Calculated properties

| crystal | space group | case | method | remark | result |
|---|---|---|---|---|---|
| monoclinic InGaZnO4 (IGZO) | #10 | Vac_O-Mg_Zn associate, ordered cations, at the O site with nearest neighbours 3 In + 1 Zn (d_avg = 2.12 Å), spin moment 0 μB in the +2 charge state and 1 μB in the +1 charge state | hybrid DFT (HSE06) | one charge is never the lowest (negative U); the pair isn't bound at some charges; from an extrapolated curve; such values missed their lab check | relaxation energy in charge state +1, from the equilibrium geometry of charge state +2 0.88 eV; electron–phonon coupling strength (Huang–Rhys factor) in charge state +1, from the geometry of charge state +2 43 |
| beta-Si3N4 | P63/m | Sn on Si's site, charge -2, Sn relaxed off the site, like an interstitial beside a vacancy, no free-carrier scattering, 1e20 defects/cm³, averaged over directions | HSE06 (partly with r2SCAN force constants) + T-matrix and Boltzmann transport | the same calculation in r2SCAN missed its lab check on dopants that give free carriers; the defect's scattering is probably a little low; this method makes the pure crystal's conductivity far too high | 300 K lattice thermal conductivity with phonon MFPs boundary-limited to 20 nm 15.9 W m⁻¹ K⁻¹; 300 K lattice thermal conductivity with phonon MFPs boundary-limited to 100 nm 27.4 W m⁻¹ K⁻¹; 300 K lattice thermal conductivity with phonon MFPs boundary-limited to 1000 nm 40.8 W m⁻¹ K⁻¹ |
| the reaction [ScBr3]2(g) → 2 ScBr3(s) | - | - | r2SCAN+rVV10//rev-vdW-DF2 | this method missed its lab check, putting depositions too far uphill | ΔE_el for the reaction -3.05 eV; reaction free energy ΔG(T = 200 °C, p_i = 1 bar for each gas) -1.84 eV; reaction free energy ΔG(T = 300 °C, p_i = 1 bar for each gas) -1.60 eV; reaction free energy ΔG(T = 400 °C, p_i = 1 bar for each gas) -1.37 eV |
| pristine C54 TiSi2(001) | - | Cl atom (bonded to Ti of the surface) of reacted SiCl4 (split into Cl3Si (on Si and Ti) and Cl (on Ti)), adsorbed at an areal density of 0.64/nm² | RPBE ΔSCF on r2SCAN+rVV10 geometries | its lab check passed, but had no case like this; the thin slab distorts; the surface is metastable, as it has a lower form; other products may be lower | Cl 2p3/2 core-level binding energy (CLBE, Fermi-level reference, aligned to one measured peak) 198.09 eV |
| amorphous SiO2 with 4.1 OH per nm² | - | reaction O-H* + O-SiH3* → (O)2SiH2* + H2 (later ligand exchange; following O-H* + SiH3(NiPr2) → O-SiH3* + HNiPr2; the grafted Si is bonded to one O of the surface), 1.45 nm² cell | ωB97M-V//r2SCAN+rVV10 with a CCSD(T) cluster correction | r2SCAN+rVV10 missed its lab check on barriers; one patch of a glass that a learned potential made | forward activation energy 1.51 eV; E_a,rev (from adsorbed products) 2.31 eV |
| CH3CCH2(ads) → CH3CCH(ads) + H(ads) on the W(110) surface | - | - | harmonic transition-state theory on r2SCAN+rVV10//rev-vdW-DF2 | the same calculation in rev-vdW-DF2 missed its lab check on barriers; the saddle is mainly another motion than the bond's breaking | log10 k_fwd (s⁻¹) at 200 °C 13.0; log10 k_fwd (s⁻¹) at 300 °C 13.0; log10 k_fwd (s⁻¹) at 400 °C 13.0; log10 of the reverse reaction rate per site in s⁻¹ at unit coverages and 300 °C -1.4 |
| the gas-phase dissociation AlH → Al + H | - | - | B2GP-PLYP-D3(BJ)//ωB97X-D3(BJ) | not checked against measurements | bond dissociation energy (BDE) at 0 K 2.96 eV |
| F interstitial at the coincidence-lattice interface between Al3Sc(111) and Ti-terminated TiN(111) | - | area per solute 0.87 nm², supercell with 1:4 surface cells, rotation angle 0°, in-plane strains in TiN of -3.4% and -3.4% | DFT (r2SCAN) | this method missed its lab check; an idealized interface, with no sites tried inside the TiN; the conductor would break within itself first | effect of solute on work of separation, per solute atom, Rice-Wang (positive = cohesion-enhancing, negative = embrittling), TiN-side fracture surface carrying the solute -2.65 eV; ΔW_sep (solute on the TiN fracture surface) -0.49 J/m2 |
| gaseous InMe(NEt2) | - | name: (diethylamido)(methyl)indium | ωB97M-V//ωB97X-D3(BJ) | - | In 5p AO contribution to the ionized MO (vertical ionization) 34 %; In 5s AO contribution to the ionized MO (vertical ionization) 31 %; C 2p AO contribution to the ionized MO (vertical ionization) 17 %; N 2p AO contribution to the ionized MO (vertical ionization) 5 %; weight of the vertical-ionisation hole orbital outside the span of the occupied free-atom shells 6 %; RMS radius of the vertically ionized orbital 2.0 Å |
| gaseous AlMe(NH2) | - | name: amido(methyl)aluminium | r2SCAN-D4//ωB97X-D3(BJ) | not checked against measurements | first vertical ionization energy 7.40 eV; adiabatic ionization energy (AIE) 6.53 eV; electron affinity (vertical) 0.48 eV; EA (adiabatic) 0.77 eV; vertical detachment energy (VDE) of the anion 0.99 eV |
| a-In-Ga-Zn-O (In:Ga:Zn = 4:2:3) containing an O_i defect | - | charge 0, as a peroxide ion, with O bonded to Ga at 1.96 Å, In at 2.19 Å, and O bonded to In at 2.09 Å, Zn at 2.19 Å, In at 2.64 Å | DFT (r2SCAN) | a learned potential made the glass | O–O bond length 1.498 Å; highest harmonic wavenumber of the defect with the host atoms frozen 840 cm^-1; mean Bader charge on those oxygen atoms -0.72 e |
| the gas-phase dissociative ionization e⁻ + Ru(allyl)2(CO)2 → Ru(allyl)(CO)2⁺ + allyl + 2 e⁻ | - | - | B2GP-PLYP-D3(BJ)//ωB97X-D3(BJ) | not checked against measurements | 0 K thermochemical threshold energy 9.95 eV |
| gaseous ZrS2 | - | name: zirconium disulfide | binary-encounter-Bethe (BEB) theory on Hartree-Fock orbitals with an ωB97M-V threshold | not checked against measurements; Hartree-Fock's electronic state may differ from DFT's | σ_ion (total, electron impact, 70 eV) 13.7 Å²; σ_ion (total, electron impact, 100 eV) 12.6 Å²; σ_ion (total, electron impact, 200 eV) 9.27 Å²; σ_ion (total, electron impact, 500 eV) 5.15 Å²; σ_ion (total, electron impact, 1000 eV) 3.05 Å² |
| antipolar orthorhombic Pbca ZrO2 with a cerium cation fraction of 6.25% | - | lattice-matched to the polar phase's (111) plane under 0% biaxial strain, own minimum-energy orientation, cation disorder from a single Zr30Ce2O64 SQS | r2SCAN+rVV10 | - | CN_eff(Ce) 6.8; mean bond length at Ce sites 2.267 Å; CN_eff(Zr) 6.8; mean bond length at Zr sites 2.154 Å; CN_eff(O) 3.4; mean bond length at O sites 2.157 Å |
| free pair of neutral krypton and lutetium atoms | - | pair potential normalized to the Coulomb repulsion of the bare nuclei, lowest electronic state obtained | scalar-relativistic r2SCAN | not checked against measurements | screening function Φ(R = 2.4 Å) 9.01e-05; screening function Φ(R = 2.6 Å) 5.26e-05; screening function Φ(R = 2.8 Å) 3.12e-05; screening function Φ(R = 3 Å) 1.88e-05; screening function Φ(R = 3.25 Å) 9.8e-06; screening function Φ(R = 3.5 Å) 4.66e-06 |
| elementary step Al(CH3)* → Al* + CH3* on the (111) surface of molybdenum | - | - | r2SCAN+rVV10//rev-vdW-DF2 | this method puts whole depositions too far uphill | ΔE of reaction with adsorbates at infinite separation -0.26 eV |